Formula; Case; Functional; Remark; Quadrupole coupling C_Q of ⁶⁷Zn [MHz]
InGaZnO4 in a low-density amorphous state at 5.24 g/cm³; Zn atom (bonded to 4 O at 1.88 to 2.00 Å), defect-free, melt-quenched sample 1; LAK on r2SCAN geometries; "such values missed their lab check; a learned potential made the glass"; -16.3